{"formula": "cubic Mo3Si", "sg": "Pm-3n", "case": "F substituting for Mo in an off-center position", "xc": "r²SCAN", "point-defect relaxation volume from a 216-site supercell calculation [Å³]": -0.7, "distance from the point-defect atom to the closest molybdenum atom [Å]": 2.11, "distance of the F defect atom from the centre of its site [Å]": 0.92, "Bader net charge of the fluorine atom forming the defect [e]": -0.78}
{"formula": "tetragonal MoSi2", "sg": "I4/mmm", "case": "C11b-type structure, tensile axis [111], uniaxial stress state", "xc": "r²SCAN", "remark": "past the first instability in r2SCAN", "volume change at 12.5% tensile strain [%]": 9.1, "volume change at 15% tensile strain [%]": 10.9, "volume change at 16.3% tensile strain [%]": 11.9, "volume change at 16.9% tensile strain [%]": 12.3, "volume change at 17.5% tensile strain [%]": 12.7, "volume change at 18.1% tensile strain [%]": 13.2}
{"formula": "gaseous AlF3(C2H4)", "case": "name: (ethylene)trifluoroaluminium", "xc": "r²SCAN-D4//ωB97X-D3(BJ)", "remark": "not checked against measurements", "vertical ionisation energy (VIE) [eV]": 11.88, "AIE (cation is a loosely bound fragment complex) [eV]": 10.41, "adiabatic electron affinity (rearranged anion) [eV]": 1.55, "VDE (rearranged anion) [eV]": 2.84}
{"formula": "bare Mo(110) surface", "case": "reaction nPrCOOH → C4H7O* + O* + H* (in which further bonds part too; nPrCOOH = butanoic acid), in-plane cell area 1.12 nm², pressure of the gas 10 Pa", "xc": "transition-state theory on optB88-vdW//r²SCAN+rVV10", "remark": "r2SCAN+rVV10 missed its lab check on sticking probabilities", "Arrhenius activation energy of the surface reaction starting from the adsorbed state at 250 °C [eV]": 0.34, "log10 of the surface reaction rate constant relative to the adsorbed state, k in s⁻¹, T = 250 °C": 9.3, "log10 γ (γ = reaction probability per collision) at 250 °C": 0.0}
{"formula": "[CrF(OH)3(H2O)2]- (solvent: water)", "case": "geometry: octahedral, multiplicity: 4", "xc": "ωB97M-V/SMD//B3LYP-D4 with no outer waters", "IAO net charge q(Cr) [e]": 1.52, "net charge on the F ligand from IAO population analysis [e]": -0.76, "mean partial charge per coordinated hydroxide in the intrinsic atomic orbital basis [e]": -0.67, "average H2O ligand charge (IAO) [e]": 0.12, "maximum hydrogen IAO charge [e]": 0.429, "spin population at the Cr center": 2.88}
{"formula": "amorphous In-Zn mixed oxide with a molar In-to-Zn ratio of 5:1", "case": "In atom (bonded to 6 O; 3.61 Å from the defect) at interstitial H (charge +1; as a hydroxyl; nearest metals In at 2.4 Å, In at 2.5 Å, In at 2.6 Å, In at 2.8 Å and In at 3.3 Å)", "xc": "LAK on r²SCAN geometries", "remark": "such values missed their lab check, which had only other elements; a learned potential made the glass", "¹¹⁵In quadrupolar coupling constant C_Q [MHz]": -100}
{"formula": "ligand exchange [Pb(H2O)6]²⁺ + C4H4O6²⁻ ⇄ [Pb(C4H4O6)(H2O)]⁰ + 5 H2O in aqueous medium", "case": "ligand, in any protonation state: L-tartrate", "xc": "ωB97M-V/SMD//B3LYP-D4 with no outer waters", "remark": "this method missed its lab check; the method's mean absolute error on like measurements is 8.1 log units", "log stability constant (log₁₀ K) at 25 °C": 12.0, "standard Gibbs free energy of reaction at 25 °C [kJ mol⁻¹]": -68.5}
{"formula": "gas-phase reaction AlEt3(PMe3) → AlEt3 + PMe3", "xc": "ωB97M-V//PBE0-D3(BJ)", "remark": "this method missed its lab check", "bond dissociation enthalpy, ΔH_298 [kJ mol⁻¹]": 92.9, "free energy change ΔG for the reaction at 298 K, 1 bar [kJ mol⁻¹]": 41, "free energy change ΔG for the reaction at 500 K, 1 bar [kJ mol⁻¹]": 5, "free energy change ΔG for the reaction at 700 K, 1 bar [kJ mol⁻¹]": -31}